{"compound": "CH2CHCCH adsorbed on Si-terminated PtSi(011) (axes b < a < c)", "method": "optB88-vdW//rev-vdW-DF2", "remark": "the same calculation in rev-vdW-DF2 missed its lab check on binding energies", "adsorption Gibbs free energy ΔG_ads(T, p) at T = 200 °C and p = 10 Pa, harmonic approximation [eV]": -1.40, "adsorption Gibbs free energy ΔG_ads(T, p) at T = 300 °C and p = 10 Pa, harmonic approximation [eV]": -1.10, "adsorption Gibbs free energy ΔG_ads(T, p) at T = 400 °C and p = 10 Pa, harmonic approximation [eV]": -0.82}
{"compound": "bare Ru(0001)", "system": "reaction Ta(NMe2)5 → C10H29N5Ta* + H* (by C-H scission; Ta(NMe2)5 = pentakis(dimethylamido)tantalum) at a full inhibitor layer of acetylacetone (enol) (bound by Hacac → C5H7O2* + ½ H2; 2.5 per nm²), 1.57 nm² cell, gas at 10 Pa", "method": "transition-state theory on r2SCAN+rVV10", "remark": "not checked against measurements; a product has no bond to the surface, and might desorb; assumes that the H is carried off; with estimated vibrations", "log10 of the site-normalised net rate (s⁻¹) at 150 °C, parallel reactions not considered": -6.7, "log10 of the site-normalised net rate (s⁻¹) at 250 °C, parallel reactions not considered": -6.6, "log10 of the site-normalised net rate (s⁻¹) at 350 °C, parallel reactions not considered": -6.5}
{"compound": "wurtzite GaN", "space_group": "P63mc", "system": "As_N-H_i associate, charge state -1", "method": "r2SCAN", "Bader charge on a single Ga atom at 0.3 Å from the defect centre [e]": 1.44, "Bader charge on a single N atom at 2.0 Å from the defect centre [e]": -1.60, "average Bader charge of 2 N atoms 2.1 Å from the defect center [e]": -1.62, "average Bader charge of 3 Ga atoms 3.1 Å from the defect center [e]": 1.62, "average Bader charge of 3 Ga atoms 3.5 Å from the defect center [e]": 1.40, "average Bader charge of 3 N atoms 3.7 Å from the defect center [e]": -1.60}
{"compound": "near-interface H_i at the GaN(0001)/Al2O3 interface", "system": "z = 2.0 Å into the a-Al2O3 from interface 2, GaN N face (000-1) against amorphous Al2O3, coordination 1 O (q = +1) and 2 Al (q = -1)", "method": "HSE06", "remark": "one site in one model; a metastable level; its depth differs with its charge; this method missed its lab check", "Et − Ev (0/-1), GaN [eV]": 1.03, "conduction band minimum of GaN minus the (0/-1) charge transition level [eV]": 2.18, "thermodynamic charge-state transition energy (0/-1) measured from the valence band top of amorphous Al2O3 [eV]": 2.26, "Ec − E(0/-1), amorphous Al2O3 [eV]": 3.18}
{"compound": "acetic acid adsorbed on bare α-Al2O3(0001)", "system": "coverage 0.73 per nm², reacted: split into C2H3O2 (on Al) and H (on O), 1 O-H bond opened", "method": "r2SCAN+rVV10", "remark": "other products may be lower", "E_ads for reactive adsorption from the gas phase (negative if exothermic) [eV]": -2.42}
{"compound": "gaseous Si(CH3)3(OB(OSiH3)2)", "method": "ωB97X-D3(BJ)", "magnitude of the dipole moment [D]": 1.12}
{"compound": "Si", "space_group": "Fd-3m", "system": "periodically ordered alloy containing 1 Sn_Si per 16 Si lattice sites, charge-neutral Si15Sn cell with F-43m symmetry, under [111] uniaxial tensile stress, remaining stresses zero", "method": "PBEsol", "remark": "not checked against measurements; earlier instabilities weren't tested", "ideal tensile strength σ_ideal at the first Cauchy stress maximum [GPa]": 18.2, "engineering strain at the peak of the tensile stress–strain curve [%]": 17.5, "ideal tensile strength change (σ_alloy − σ_host)/σ_host [%]": -10.2}
{"compound": "amorphous Si3N4 with surface densities of 4.3 NH2 and 4.3 NH per nm²", "system": "reaction N-H* + HfCl4 → N-HfCl3* + HCl at a full inhibitor layer of butylamine (bound by BuNH2 → C4H11N*; 1.7 per nm²), A = 1.16 nm², P = 10 Pa", "method": "transition-state theory on r2SCAN+rVV10", "remark": "not checked against measurements; its edge-sharing tetrahedra may be unusually reactive; no saddle was found; one patch of a glass that a learned potential made; the products lie above the transition state; the slab has a lower form; with estimated vibrations", "decadic logarithm of the reaction probability per incident molecule at 250 °C": 0.0}